First-principles data

DFT (r2SCAN) run on B4 Sc1 V1 [P6/mmm] finished: EFG tensor eigenvalue Vzz for Sc = 1.85 ×10²¹ V/m², scandium electric field gradient (EFG) asymmetry parameter = 0.00, modulus of the scandium nuclear quadrupole coupling e²Qq/h = 9.85 MHz, highest pure quadrupole resonance frequency of scandium = 2.11 MHz, EFG tensor eigenvalue Vzz for V = -0.84 ×10²¹ V/m², vanadium electric field gradient (EFG) asymmetry parameter = 0.00
r²SCAN+rVV10 run on C10H8O6Zn [C2/c] finished: EFG tensor eigenvalue Vzz for Zn = 4.01 ×10²¹ V/m², zinc electric field gradient (EFG) asymmetry parameter = 0.64, modulus of the zinc nuclear quadrupole coupling e²Qq/h = 11.8 MHz, highest pure quadrupole resonance frequency of zinc = 3.32 MHz
r²SCAN+rVV10 run on Ag1 Cl6 Se1 Tl1 [P312] finished: EFG tensor eigenvalue Vzz for Cl = 21.1 ×10²¹ V/m², chlorine electric field gradient (EFG) asymmetry parameter = 0.33, modulus of the chlorine nuclear quadrupole coupling e²Qq/h = 41.7 MHz, highest pure quadrupole resonance frequency of chlorine = 21.2 MHz
DFT (r2SCAN) run on Ca5Zn2Sn5 [Immm] finished: EFG tensor eigenvalue Vzz for Zn = 2.63 ×10²¹ V/m², zinc electric field gradient (EFG) asymmetry parameter = 0.07, modulus of the zinc nuclear quadrupole coupling e²Qq/h = 7.77 MHz, highest pure quadrupole resonance frequency of zinc = 2.33 MHz
DFT (r2SCAN) run on Ca1 O4 Sr1 Ti1 [I4mm] finished: EFG tensor eigenvalue Vzz for Sr = -5.24 ×10²¹ V/m², strontium electric field gradient (EFG) asymmetry parameter = 0.00, modulus of the strontium nuclear quadrupole coupling e²Qq/h = 38.6 MHz, highest pure quadrupole resonance frequency of strontium = 6.44 MHz, EFG tensor eigenvalue Vzz for Ca = -2.86 ×10²¹ V/m², calcium electric field gradient (EFG) asymmetry parameter = 0.00
r²SCAN+rVV10 run on Ca2MgSnCl8 [P2/m] finished: EFG tensor eigenvalue Vzz for Ca = -0.61 ×10²¹ V/m², calcium electric field gradient (EFG) asymmetry parameter = 0.75, modulus of the calcium nuclear quadrupole coupling e²Qq/h = 0.599 MHz, highest pure quadrupole resonance frequency of calcium = 0.121 MHz, EFG tensor eigenvalue Vzz for Mg = 0.44 ×10²¹ V/m², magnesium electric field gradient (EFG) asymmetry parameter = 0.46
r²SCAN+rVV10 run on Cs2 Na1 Sb2 Y1 [Ibam] finished: EFG tensor eigenvalue Vzz for Cs = 0.72 ×10²¹ V/m², cesium electric field gradient (EFG) asymmetry parameter = 0.65, modulus of the cesium nuclear quadrupole coupling e²Qq/h = 0.060 MHz, highest pure quadrupole resonance frequency of cesium = 0.012 MHz, EFG tensor eigenvalue Vzz for Na = 0.66 ×10²¹ V/m², sodium electric field gradient (EFG) asymmetry parameter = 0.96
r²SCAN+rVV10 run on RbHBrF [Cm] finished: EFG tensor eigenvalue Vzz for F = 20.5 ×10²¹ V/m², fluorine electric field gradient (EFG) asymmetry parameter = 0.06
r²SCAN+rVV10 run on Ba1 Cl6 Mg1 Sr1 [P-31c] finished: EFG tensor eigenvalue Vzz for Cl = 4.36 ×10²¹ V/m², chlorine electric field gradient (EFG) asymmetry parameter = 0.91, modulus of the chlorine nuclear quadrupole coupling e²Qq/h = 8.61 MHz, highest pure quadrupole resonance frequency of chlorine = 4.86 MHz
r²SCAN+rVV10 run on C4H10CdN6OS2 [P2/c] finished: EFG tensor eigenvalue Vzz for Cd = -17.9 ×10²¹ V/m², cadmium electric field gradient (EFG) asymmetry parameter = 0.28, EFG tensor eigenvalue Vzz for O = -12.9 ×10²¹ V/m², oxygen electric field gradient (EFG) asymmetry parameter = 0.88, modulus of the oxygen nuclear quadrupole coupling e²Qq/h = 7.96 MHz, highest pure quadrupole resonance frequency of oxygen = 2.15 MHz
DFT (r2SCAN) run on Ba1 Ge1 Si1 [Pmmm] finished: EFG tensor eigenvalue Vzz for Ge = -5.71 ×10²¹ V/m², germanium electric field gradient (EFG) asymmetry parameter = 0.43, modulus of the germanium nuclear quadrupole coupling e²Qq/h = 27.1 MHz, highest pure quadrupole resonance frequency of germanium = 4.44 MHz, EFG tensor eigenvalue Vzz for Si = 1.53 ×10²¹ V/m², silicon electric field gradient (EFG) asymmetry parameter = 0.17
DFT (r2SCAN) run on In9 La2 Sr1 [P4/mmm] finished: EFG tensor eigenvalue Vzz for Sr = 0.55 ×10²¹ V/m², strontium electric field gradient (EFG) asymmetry parameter = 0.00, modulus of the strontium nuclear quadrupole coupling e²Qq/h = 4.02 MHz, highest pure quadrupole resonance frequency of strontium = 0.670 MHz, EFG tensor eigenvalue Vzz for La = -0.40 ×10²¹ V/m², lanthanum electric field gradient (EFG) asymmetry parameter = 0.00